Computed values

Nb2Co3Ag (Ama2, #40), (0 1 0) surface, 12.4 Å thick film / PET-OMat-S (machine-learned potential) / E_surf: 1.89 J/m2
Pt5Cu2Ga (Pbam, #55) / GGA-PBEsol / ΔE_f: -0.29 eV/atom
Ag2Co2TeO6 (C2/m) / GGA-PBEsol / computed bandgap energy: 0.00 eV
V2W, (10-10) slab, approximately 11 Å thick, {211} in cubic notation / r²SCAN / electronic density of states near the Fermi level (within about 0.2 eV): 1.212 states/eV per atom
GeS, neutral S-site vacancy in a sheet, 32-atom host supercell / HSE (remark: doubtful) / EA: 4.36 eV
ordered Ge0.125Si0.875 (P-4m2, #115), P incorporated on the Si sublattice (site 3 of 8), with 3.57% phosphorus / SCAN+rVV10 / computed largest gap near E_F: 0.399 eV / computed occupied-unoccupied gap: 0.000 eV
Ag2AlGaTe4 (Pc, #7) / GGA-PBEsol / V/N: 30.2 A^3/atom
InGaAs2 (Pmm2), neutral As-on-Ga antisite (site 1 of 2), 24-atom cell, from the pure elements / HSE (remark: doubtful: it includes the strain energy of another functional's geometry) / ΔE_f: 2.34 eV